First-principles data

formula, symmetry, functional, calculated fundamental gap including spin–orbit effects [eV]
monoclinic Ti7Bi4, C2/m, r2SCAN, 0.00
monoclinic Pa2C2S, C2/c, r2SCAN, 0.00
monoclinic FrPbSb, C2/m, HSE06, 0.00
orthorhombic Ba2Au3Ge, Pmm2, r2SCAN, 0.00
orthorhombic Hg3Te2S, Imm2, HSE06, 0.05
Y5Sn, Cmmm, r2SCAN, 0.00
orthorhombic ordered Hf1.5Zr0.5Ni, Cmcm, r2SCAN, 0.00
YScPtAu, P4mm, r2SCAN, 0.00
Sr3Mg2Sn4, C2/m, r2SCAN, 0.00
monoclinic Ta6W, C2/m, r2SCAN, 0.00
SrSnSb2, I4/mcm, HSE06, 0.00
monoclinic Sc4Zr2Sn3N3, C2/c, r2SCAN, 0.00